[DFT-PBEsol] Ga4Al3As7 in Cm, neutral vacancy on the Ga sublattice (site 3 of 4), supercell size: 42 atoms (remark: doubtful): total spin moment ms of the cell = 1 Bohr magnetons
[DFT-PBE] WMoS3Se in Cm, Sb atom occupying a S lattice site (site 5 of 6), 8.33% Sb-doped (remark: doubtful: the moment doesn't fit the electron count, so bands are partly filled on this k-mesh): total spin moment ms of the cell = 0.712 Bohr magnetons, maximum spin magnetic moment on a single atom = 0.188 Bohr magnetons
[AM05] Zn2SSe in P3m1, P atom occupying a Se lattice site (site 3 of 3), 16.7% P-doped (remark: doubtful): total spin moment ms of the cell = 0.105 Bohr magnetons, maximum spin magnetic moment on a single atom = 0.053 Bohr magnetons
[r²SCAN+D3(BJ)] Li8BC7 in C2/m, long dopant–dopant distance: total spin moment ms of the cell = 2 Bohr magnetons, maximum spin magnetic moment on a single atom = 0.149 Bohr magnetons
[DFT (LDA)] MgGe2Br6 in P-3m1, neutral Br vacancy (site 2 of 3), 36-atom cell (remark: doubtful: the moment doesn't fit the electron count, so bands are partly filled on this k-mesh): total spin moment ms of the cell = 0.778 Bohr magnetons, maximum spin magnetic moment on a single atom = 0.214 Bohr magnetons
[PBE+D3] HgS in P3221, Sb atom occupying a S lattice site, site fraction 1/12: total spin moment ms of the cell = 1 Bohr magnetons, maximum spin magnetic moment on a single atom = 0.827 Bohr magnetons
[TPSS] cubic elpasolite Rb2KVF6, O atom occupying a F lattice site, 16.7% O-doped: total spin moment ms of the cell = 1 Bohr magnetons, maximum spin magnetic moment on a single atom = 0.999 Bohr magnetons
[optB88-vdW] BN in P-6m2, Si atom occupying a N lattice site (site 1 of 2), site fraction 1/24: total spin moment ms of the cell = 1 Bohr magnetons, maximum spin magnetic moment on a single atom = 0.232 Bohr magnetons
[DFT-PBEsol] SnGe3Se2Te2 in P1, neutral vacancy on the Te sublattice (next to 5 Ge and 1 Sn), supercell size: 32 atoms (remark: doubtful): total spin moment ms of the cell = 0.167 Bohr magnetons, maximum spin magnetic moment on a single atom = 0.017 Bohr magnetons
[DFT-r2SCAN] Sc3InN4 in I4/mmm, neutral vacancy on the In sublattice, supercell size: 32 atoms (remark: doubtful): total spin moment ms of the cell = 0.362 Bohr magnetons, maximum spin magnetic moment on a single atom = 0.053 Bohr magnetons
[DFT-r2SCAN] ZnSnPAs in Pmm2, Si substituting for As, 25% Si (remark: doubtful): total spin moment ms of the cell = 0.176 Bohr magnetons, maximum spin magnetic moment on a single atom = 0.030 Bohr magnetons
[DFT-PBE] bixbyite In2O3 in Ia-3, neutral vacancy on the In sublattice (site 1 of 2), supercell size: 40 atoms: total spin moment ms of the cell = 3 Bohr magnetons, maximum spin magnetic moment on a single atom = 0.362 Bohr magnetons
[DFT-r2SCAN] Si9Ge3N16 in P1, neutral N vacancy (site 3 of 16), 28-atom cell: total spin moment ms of the cell = 1 Bohr magnetons, maximum spin magnetic moment on a single atom = 0.103 Bohr magnetons
[DFT-PBEsol] InAlN2 in P3m1, neutral Al vacancy (site 2 of 2), 32-atom cell (remark: doubtful: the moment doesn't fit the electron count, so bands are partly filled on this k-mesh): total spin moment ms of the cell = 2.438 Bohr magnetons, maximum spin magnetic moment on a single atom = 0.418 Bohr magnetons
[PBE0] Pb4CdSnTe6 in P-3m1, In atom occupying a Pb lattice site (site 2 of 2), site fraction 1/12 (remark: doubtful): total spin moment ms of the cell = 0.500 Bohr magnetons, maximum spin magnetic moment on a single atom = 0.090 Bohr magnetons
[rev-vdW-DF2+U] InAlSe2 in Cm, Zn atom occupying an Al lattice site (site 3 of 3), 16.7% Zn-doped (remark: doubtful: the moment doesn't fit the electron count, so bands are partly filled on this k-mesh): total spin moment ms of the cell = 0.828 Bohr magnetons, maximum spin magnetic moment on a single atom = 0.097 Bohr magnetons
[DFT (LDA)] Al3GaO6 in R3, Zn atom occupying an Al lattice site (site 3 of 3), site fraction 1/12: total spin moment ms of the cell = 1 Bohr magnetons, maximum spin magnetic moment on a single atom = 0.115 Bohr magnetons
[DFT-PBEsol] delafossite AgAlO2 in R-3m, Mg atom occupying an Al lattice site, site fraction 1/7: total spin moment ms of the cell = 1 Bohr magnetons, maximum spin magnetic moment on a single atom = 0.080 Bohr magnetons
[DFT-r2SCAN] Na3Bi in Fm-3m, Ge substituting for Bi, 1 in 8: total spin moment ms of the cell = 1 Bohr magnetons, maximum spin magnetic moment on a single atom = 0.238 Bohr magnetons
[DFT-PBE] Ge5SiN8 in F-43m, C atom occupying a N lattice site (next to 4 Ge), site fraction 1/16 (remark: doubtful): total spin moment ms of the cell = 0.492 Bohr magnetons, maximum spin magnetic moment on a single atom = 0.115 Bohr magnetons
[PBE+D3] gamma-HAlO2 in Cmc21, neutral vacancy on the H sublattice, 32-atom supercell at +0.8% (010) epitaxial strain: total spin moment ms of the cell = 1 Bohr magnetons, maximum spin magnetic moment on a single atom = 0.632 Bohr magnetons
[DFT-HSE06] InGaPAs in P3m1, neutral As-on-In antisite, 36-atom cell (remark: doubtful): total spin moment ms of the cell = 0.000 Bohr magnetons
[vdW-DF-C09] chalcopyrite LiInTe2 in I-42d, neutral Li on the In site, supercell size: 32 atoms: total spin moment ms of the cell = 0.006 Bohr magnetons, maximum spin magnetic moment on a single atom = 0.001 Bohr magnetons
[DFT-PBE] MgZnO2 in R-3m, N atom occupying an O lattice site, site fraction 1/14: total spin moment ms of the cell = 0.999 Bohr magnetons, maximum spin magnetic moment on a single atom = 0.330 Bohr magnetons